First-principles data

Calculations on Mo2IrO6 (space group P-3m1) with PBEsol+DMFT (remark: not the ground state) yield a maximum PM-phase persistent d-shell moment of 1.850 μ_B and a maximum equal-time d-shell moment of 2.184 μ_B.

With PBEsol+DMFT, we obtain for TiSTe (space group R3̄m) a maximum PM-phase persistent d-shell moment of 0.104 μ_B, a maximum equal-time d-shell moment of 1.512 μ_B and a ratio of the quasiparticle effective mass to the band mass of 1.157.

With PBEsol+DMFT, we obtain for SrRhIrGe₂ (space group I4̄m2) a maximum PM-phase persistent d-shell moment of 0.000 μ_B, a maximum equal-time d-shell moment of 1.153 μ_B and a ratio of the quasiparticle effective mass to the band mass of 1.024.

With PBEsol+DMFT, we obtain for CrNi (space group P4/mmm) a maximum PM-phase persistent d-shell moment of 0.448 μ_B, a maximum equal-time d-shell moment of 2.070 μ_B and a ratio of the quasiparticle effective mass to the band mass of 1.510.

Calculations on IrCu (space group Pm3̄m) with PBEsol+DMFT yield a maximum PM-phase persistent d-shell moment of 0.037 μ_B, a maximum equal-time d-shell moment of 0.484 μ_B and a ratio of the quasiparticle effective mass to the band mass of 1.011.

Calculations on K2MnGeF6 (space group R-3) (-1% biaxial strain in the (0001) plane) with PBEsol+DMFT yield a maximum PM-phase persistent d-shell moment of 4.906 μ_B and a maximum equal-time d-shell moment of 4.915 μ_B.

Calculations on B20 CoGe with PBEsol+DMFT yield a maximum PM-phase persistent d-shell moment of 0.124 μ_B, a maximum equal-time d-shell moment of 1.360 μ_B and a ratio of the quasiparticle effective mass to the band mass of 1.374.

Calculations on Lu2ZnNi2 (space group Immm) (-4.5% uniaxial strain along [100]) with PBEsol+DMFT yield a maximum PM-phase persistent d-shell moment of 0.038 μ_B, a maximum equal-time d-shell moment of 0.990 μ_B and a ratio of the quasiparticle effective mass to the band mass of 1.118.

With PBEsol+DMFT, we obtain for Zr4VMo5Ir2 (space group Amm2) (+2.4% shear strain between [100] and [001]) a maximum PM-phase persistent d-shell moment of 0.191 μ_B, a maximum equal-time d-shell moment of 1.872 μ_B and a ratio of the quasiparticle effective mass to the band mass of 1.083.

With PBEsol+DMFT, we obtain for Cu₇Fe (space group Fm3̄m) (remark: not the ground state) a maximum PM-phase persistent d-shell moment of 2.341 μ_B and a maximum equal-time d-shell moment of 2.554 μ_B.

With PBEsol+DMFT, we obtain for Ca₂Cu₃PdGe₂P₂ (space group C2) (+2.4% (001) biaxial strain, out-of-plane dimension fixed) a maximum PM-phase persistent d-shell moment of 0.014 μ_B, a maximum equal-time d-shell moment of 0.669 μ_B and a ratio of the quasiparticle effective mass to the band mass of 1.003.

With PBEsol+DMFT, we obtain for MnCr₆Ga₆ (space group Immm) a maximum PM-phase persistent d-shell moment of 3.549 μ_B and a maximum equal-time d-shell moment of 3.703 μ_B.

With PBEsol+DMFT, we obtain for BaRhTeO6 (space group P312) a maximum PM-phase persistent d-shell moment of 0.806 μ_B and a maximum equal-time d-shell moment of 1.410 μ_B.

Calculations on Mo₂VReTe₈ (space group Imm2) (under biaxial strain of +2% in the (010) plane) with PBEsol+DMFT yield a maximum PM-phase persistent d-shell moment of 0.098 μ_B and a maximum equal-time d-shell moment of 1.940 μ_B.

Calculations on FePt₉Cu₂ (space group P4/mmm) with PBEsol+DMFT yield a maximum PM-phase persistent d-shell moment of 2.965 μ_B and a maximum equal-time d-shell moment of 3.111 μ_B.

Calculations on Ti₂TaOs (space group P4/mmm) with PBEsol+DMFT yield a maximum PM-phase persistent d-shell moment of 0.080 μ_B, a maximum equal-time d-shell moment of 1.583 μ_B and a ratio of the quasiparticle effective mass to the band mass of 1.079.

Calculations on Mn2Pt2Ni5 (space group C2/m) with PBEsol+DMFT yield a maximum PM-phase persistent d-shell moment of 3.555 μ_B and a maximum equal-time d-shell moment of 3.715 μ_B.

With PBEsol+DMFT, we obtain for CoPdNi₄ (space group C2/m) a maximum PM-phase persistent d-shell moment of 1.505 μ_B, a maximum equal-time d-shell moment of 1.841 μ_B and a ratio of the quasiparticle effective mass to the band mass of 2.987.

Calculations on Co₂NiCu₂ (space group C2/m) (-2% uniaxial strain parallel to [010]) with PBEsol+DMFT yield a maximum PM-phase persistent d-shell moment of 0.979 μ_B, a maximum equal-time d-shell moment of 1.634 μ_B and a ratio of the quasiparticle effective mass to the band mass of 2.556.

With PBEsol+DMFT, we obtain for Fe₅Si (space group P6̄2m) (under biaxial strain of -0.5% in the (0001) plane) a maximum PM-phase persistent d-shell moment of 0.767 μ_B, a maximum equal-time d-shell moment of 1.914 μ_B and a ratio of the quasiparticle effective mass to the band mass of 2.023.

With PBEsol+DMFT, we obtain for Hf₂Ti₂Mn₃Ir (space group Pmmm) a maximum PM-phase persistent d-shell moment of 0.478 μ_B, a maximum equal-time d-shell moment of 1.942 μ_B and a ratio of the quasiparticle effective mass to the band mass of 1.420.

Calculations on VAu6Li (space group P4/mmm) (on the lattice of VAu6Cu) with PBEsol+DMFT yield a maximum PM-phase persistent d-shell moment of 3.271 μ_B and a maximum equal-time d-shell moment of 3.440 μ_B.

With PBEsol+DMFT, we obtain for TiGa3 (space group Pm-3m) a maximum PM-phase persistent d-shell moment of 0.130 μ_B, a maximum equal-time d-shell moment of 1.639 μ_B and a ratio of the quasiparticle effective mass to the band mass of 1.109.

With PBEsol+DMFT, we obtain for Mn₆O (space group P3̄1m) (-1.5% uniaxial strain parallel to [112̄0]) a maximum PM-phase persistent d-shell moment of 0.619 μ_B, a maximum equal-time d-shell moment of 2.177 μ_B and a ratio of the quasiparticle effective mass to the band mass of 1.836.